First-principles data

* amorphous In-Ga-Zn oxide (In:Ga:Zn = 1:4:1), O atom (bonded to 3 Ga at 1.86 to 1.92 Å), defect-free, quenched sample 3: HSE06 on r²SCAN geometries (remark: such values missed their lab check; a learned potential made the glass) quadrupole coupling C_Q of ¹⁷O 6.14 MHz
* Q³ α-cristobalite SiO2(101) surface (4.9 SiOH nm⁻²), band of the Hf-C stretch of CH3 bonded to Hf (mixed with the Hf-O stretch of O bonded to C and Hf; one mode per cell) at the reacting site after the step O-H* + Hf(MeCp)2Me(OMe) → O-Hf(MeCp)Me(OMe)* + MeCpH, cell area 1.6 nm²: r²SCAN+rVV10 (remark: not checked against measurements; the product may have lower forms) infrared intensity (per cell, field normal to the surface) 0.2 km/mol